Calculated properties

| Crystal | Space group | System | Theory | Remark | Formation enthalpy [eV per atom] |
|---|---|---|---|---|---|
| NbAuAl | P-6m2 | - | HSE06 | doubtful: it includes the strain energy of another functional's geometry | -0.29 |
| NaLi2MoO3F3 | R3 | - | r2SCAN | - | -2.73 |
| Nb5Se4 | I4/m, tetragonal | - | SG4 | doubtful: it includes the strain energy of another functional's geometry | -0.78 |
| ordered Ga0.6Al0.4As | I-4m2, tetragonal | - | r2SCAN | - | -0.52 |
| ordered Si0.5Ge0.5 | Pnnm, orthorhombic | - | r2SCAN | - | 0.01 |
| Sb5Sc6Te | C2/m, monoclinic | - | vdW-DF3-opt1 | doubtful: it includes the strain energy of another functional's geometry | -1.08 |
| Ge3S3Sc2Te3 | R3m, rhombohedral | - | SOGGA | doubtful: it includes the strain energy of another functional's geometry | -0.66 |
| ordered Sn0.6Ge0.4Se2 | C2/m, monoclinic | 2D form, layer count 1 | HSE06+D3(BJ) | doubtful: it includes the strain energy of another functional's geometry | -0.20 |
| AuGa2IrLa | P4/nmm, tetragonal | - | HSE06 | doubtful: it includes the strain energy of another functional's geometry | -0.78 |
| Ca2CuF8 | C2/m, monoclinic | - | PBEsol | - | -2.64 |
| Au4In3Pd2 | C2/c, monoclinic | - | MS-B86bl | doubtful: it includes the strain energy of another functional's geometry | -0.29 |
| Pd2Sc3 | P4/mmm, tetragonal | - | PBEsol | - | -0.69 |